Calculated properties

Calculations on the Mg2InBi (1 0 0) surface [Pmmn, No. 59] (8.0 Å film) with rev-vdW-DF2 (remark: doubtful: the k-mesh, or the interpolation on it, may be too coarse) yield an E_vac − EF of 3.8 eV.
Calculations on the Mg4PtPdGe2 (11-20) surface [P-6m2, No. 187] (4.4 Å film) with DFT (r2SCAN) yield an E_vac − EF of 3.8 eV.